Calculated properties

CoSi2 (space group Fm-3m), (221) surface, outer planes as cut: Co/Si2/Co/Si2 at depths of 0.0/0.4/0.9/1.3 Å by rev-vdW-DF2 (remark: not checked against measurements) => γ_surf (at mid-range chemical potentials) 2.2 J m⁻², γ_surf (Si-poor limit) 2.2 J m⁻², γ_surf (Si-rich limit) 2.2 J m⁻²
unsupported (001) nanosheet of 6 cation layers taken from the θ polymorph of Al2O3 (C2/m), clean surfaces, biaxial strain ε = +2%, indices of the 11.8 × 2.9 × 5.6 Å bulk cell by r2SCAN on r2SCAN+rVV10 geometries (remark: not checked against measurements) => γ_surf (mean of both faces, relative to the equally strained crystal) 1.8 J m⁻², energy relative to the bulk α (corundum, R-3c) phase without strain 416.0 meV per cation, energy of the equally strained crystal that it was cut from relative to the bulk α (corundum, R-3c) phase without strain 74.9 meV per cation, absolute vacuum-level difference between the two surfaces 0.00 eV
freestanding (010)-oriented HfO2 thin film 4 cation layers thick, cut from the ferroelectric orthorhombic Pca2_1 phase, polar axis ∥ c, adsorbate-free by PBEsol on r2SCAN+rVV10 geometries (remark: not checked against measurements; it may have no barrier to the lower form; only metastable) => γ_surf (mean of both faces) 1.9 J m⁻², energy difference E − E_m (m: bulk monoclinic P21/c phase) 840.7 meV per cation, absolute vacuum-level difference between the two surfaces 0.00 eV
moly disilicide (space group I4/mmm), (100) slab, axes: 3.2 × 3.2 × 7.9 Å by r2SCAN+rVV10//rev-vdW-DF2 (remark: not checked against measurements) => γ_surf 3.1 J m⁻²
freestanding (110)-oriented monoclinic Hf0.5Zr0.5O2 (P21/c) thin film with a thickness of 5 cation layers, alternating Hf and Zr planes, bare surfaces by r2SCAN+rVV10 (remark: not checked against measurements) => γ_surf (mean of both faces) 2.0 J m⁻², energy difference E − E_m (m: bulk monoclinic P21/c phase) 952.3 meV per cation, energy of the parent bulk crystal relative to the bulk monoclinic (P21/c) phase 0.4 meV per cation, absolute vacuum-level difference between the two surfaces 0.09 eV
cobalt monosilicide (space group P213), (301) slab, outer planes as cut: Co/Co/Co/Si at depths of 0.0/0.1/0.3/0.6 Å by optB88-vdW//rev-vdW-DF2 (remark: not checked against measurements) => γ_surf (at mid-range chemical potentials) 2.6 J m⁻²
nickel monosilicide (space group Pnma), (100) slab, outer planes as cut: Si/Ni/Ni/Si at depths of 0.0/0.9/1.0/1.9 Å, axes: 5.2 × 3.4 × 5.6 Å by RPBE//rev-vdW-DF2 (remark: not checked against measurements) => γ_surf 1.9 J m⁻²
Mo3Si (space group Pm-3n), (210) surface, outer planes as cut: Mo/Mo4Si/Mo/Si at depths of 0.0/0.5/1.1/1.6 Å by r2SCAN+rVV10//rev-vdW-DF2 (remark: not checked against measurements) => γ_surf (at mid-range chemical potentials) 3.4 J m⁻²
a free-standing (110) film of 6 cation layers cut from tetragonal (P42/nmc) ZrO2, indexed on a 3.6 × 3.6 × 5.2 Å cell, with 1 × (3 O replaced by 2 N) on each face per 26 Å² cell by r2SCAN+rVV10 (remark: not checked against measurements; it may have no barrier to the lower form; only metastable) => γ_surf (mean of both faces, relative to the crystal and free NH3 and H2O at 0 K) 5.3 J m⁻², energy with respect to the bulk monoclinic (P21/c) phase and isolated NH3 and H2O molecules at 0 K 1516.8 meV per cation, oxygen-to-nitrogen exchange reaction energy of the bare film with NH3, evolving H2O, per 3 O replaced by 2 N (negative when favoured) 5.207 eV, energy relative to the most stable structure found for this film 111 meV per cation, absolute vacuum-level difference between the two surfaces 1.72 eV, change in ionization potential relative to the bare film (from the bulk VBM, averaged over both surfaces) -0.67 eV
substrate-free ultrathin film of anatase-type TiO2 (parent space group I41/amd, (112) orientation, 6 cation layers), in-plane cell optimized, areas taken as A_0 (as cut), no surface passivation by HSE06 on r2SCAN+rVV10 geometries (remark: not checked against measurements) => γ_surf (mean of both faces) 0.9 J m⁻², absolute vacuum-level difference between the two surfaces 0.00 eV
PtSi (space group Pnma), (201) surface, outer planes as cut: Pt/Si/Pt/Si at depths of 0.0/0.1/0.3/0.6 Å, axes: 5.7 × 3.6 × 6.0 Å by optB88-vdW//rev-vdW-DF2 (remark: not checked against measurements) => γ_surf 1.4 J m⁻²
Ni2Al3 intermetallic (space group P-3m1), (0001) slab, outer planes as cut: Ni/Al/Ni/Al at depths of 0.0/0.7/1.4/2.4 Å, axes: 4.0 × 4.0 × 4.9 Å by optB88-vdW//rev-vdW-DF2 (remark: not checked against measurements) => γ_surf (at mid-range chemical potentials) 2.7 J m⁻²
rhodium silicide Rh2Si (space group Pnma), (001) slab, outer planes as cut: Rh/Si/Rh/Rh at depths of 0.0/0.7/0.9/2.0 Å, axes: 5.5 × 3.9 × 7.4 Å by rev-vdW-DF2 (remark: not checked against measurements) => γ_surf 2.4 J m⁻²
molybdenum (space group Im-3m), (321) slab by r2SCAN+rVV10//rev-vdW-DF2 (remark: not checked against measurements) => γ_surf 3.6 J m⁻² [measured: Mo (Im-3m): mean surface energy = 1.96 J/m² (at melting point)]
TiSi2 (space group Fddd), (111) surface, outer planes as cut: Si/Si/Ti/Ti at depths of 0.0/0.9/1.3/2.2 Å, axes: 4.8 × 8.3 × 8.5 Å by rev-vdW-DF2 (remark: not checked against measurements) => γ_surf 1.8 J m⁻²
zirconium trialuminide (space group I4/mmm), (001) slab, outer planes as cut: Zr/Al/Al2/Al at depths of 0.0/0.1/2.3/4.4 Å, axes: 4.0 × 4.0 × 17.3 Å by r2SCAN+rVV10//rev-vdW-DF2 (remark: not checked against measurements) => γ_surf (at mid-range chemical potentials) 2.5 J m⁻²
iridium monosilicide (space group Pnma), (011) slab, outer planes as cut: Ir2/Ir2/Si2/Si2 at depths of 0.0/0.3/1.1/2.1 Å, axes: 5.6 × 3.3 × 6.3 Å by r2SCAN+rVV10//rev-vdW-DF2 (remark: not checked against measurements) => γ_surf (at mid-range chemical potentials) 3.3 J m⁻²
RuAl (space group Pm-3m), (401) surface, unreconstructed, vicinal to Al-ended (100), lowest-energy edge termination in PBEsol at midway chemical potentials, whose least coordinated atom is Al with 6 neighbours, with 0.5 more Al atoms per period than the crystal and its terraces would have by GGA-PBEsol (remark: not checked against measurements) => γ_surf (chemical potentials midway between the pure elements' limits) 1.8 J m⁻²
niobium disilicide (space group P6422), (10-11) slab, outer planes as cut: Si/Si/Si/Si at depths of 0.0/0.6/0.7/1.3 Å by optB88-vdW//rev-vdW-DF2 (remark: not checked against measurements) => γ_surf (at mid-range chemical potentials) 2.1 J m⁻²
a free-standing (001) film of 3 cation layers cut from α-PbO2-type (Pbcn) GeO2, indexed on a 4.3 × 5.3 × 4.8 Å cell, bare by r2SCAN on r2SCAN+rVV10 geometries (remark: not checked against measurements; it may have no barrier to the lower form; only metastable) => γ_surf (mean of both faces) 1.6 J m⁻², E − E_bulk(rutile, P42/mnm) 885.8 meV per cation, absolute vacuum-level difference between the two surfaces 0.00 eV
nickel monoaluminide (space group Pm-3m), (4 4 -1) free surface, unreconstructed stepped surface with (110) terraces, edge termination favoured by PBEsol at midpoint chemical potentials, minimum coordination number 7 (on Al), Al-enriched by 0.5 atoms per period vs. bulk and terraces by GGA-PBEsol (remark: not checked against measurements) => γ_surf (chemical potentials midway between the pure elements' limits) 1.9 J m⁻²
VSi2 (space group P6222), (10-11) surface, outer planes as cut: V/VSi/Si/Si2 at depths of 0.0/0.6/1.1/1.7 Å by optB88-vdW//rev-vdW-DF2 (remark: not checked against measurements) => γ_surf (at mid-range chemical potentials) 2.8 J m⁻²
a free-standing (100) film of 8 cation layers cut from rock salt (Fm-3m) MgO, 2×2 cell, with 1 H2O taken up on each face per 35 Å² cell by PBEsol on r2SCAN+rVV10 geometries (remark: the same calculation in r2SCAN+rVV10 missed its lab check) => γ_surf (mean of both faces, relative to the crystal and free H2O at 0 K) 0.7 J m⁻², energy of adsorption on the initially bare film, per H2O (negative when energetically favoured) -0.587 eV
ScSi (space group Cmcm), (130) surface, outer planes as cut: Si/Si/Sc/Sc at depths of 0.0/1.3/1.7/2.1 Å, axes: 4.0 × 9.9 × 3.7 Å by optB88-vdW//rev-vdW-DF2 (remark: not checked against measurements) => γ_surf (at mid-range chemical potentials) 2.4 J m⁻²
titanium monosilicide (space group Pnma), (101) slab, outer planes as cut: TiSi/Ti/Ti/TiSi at depths of 0.0/1.0/1.4/2.4 Å, axes: 6.5 × 3.6 × 5.0 Å by optB88-vdW//rev-vdW-DF2 (remark: not checked against measurements) => γ_surf (at mid-range chemical potentials) 2.9 J m⁻²
wurtzite GaN (0001) slab model (space group P63mc, 4 cation layers, no substrate), 2×2 lateral cell of 35 Å², positive face decorated with OH⁻ and negative face with H⁺, 3 per face per cell by one-shot HSE06 on r2SCAN+rVV10 orbitals and geometries (remark: not checked against measurements) => γ_surf (mean of both faces, relative to the crystal and free H2O at 0 K) 0.3 J m⁻², E_rel (refs. bulk P63mc WZ and free H2O, 0 K) 79.2 meV per cation
unsupported 6-cation-layer slab model of the rutile (P42/mnm) SnO2 (101) surface, 27 Å² surface cell, 1 × (one O swapped for 2 F) on each of the top and bottom faces by one-shot HSE06 on r2SCAN+rVV10 orbitals and geometries (remark: not checked against measurements) => γ_surf (mean of both faces, relative to the crystal and free HF and H2O at 0 K) 0.6 J m⁻², energy relative to the bulk rutile (P42/mnm) phase and free HF and H2O at 0 K 174.2 meV per cation, reaction energy relative to the bare film per O replaced by 2 F, consuming HF and releasing H2O (negative if favorable) -1.738 eV, change in ionization potential relative to the bare film (from the bulk VBM, averaged over both surfaces) 1.32 eV
titanium(III) nitride (space group Fm-3m), (7 -1 1) free surface, unreconstructed stepped surface with (100) terraces, edge termination favoured by PBEsol at midpoint chemical potentials, minimum coordination number 3 (on N), N-enriched by 0.5 atoms per period vs. bulk and terraces by GGA-PBEsol (remark: not checked against measurements) => γ_surf (chemical potentials midway between the pure elements' limits) 2.0 J m⁻²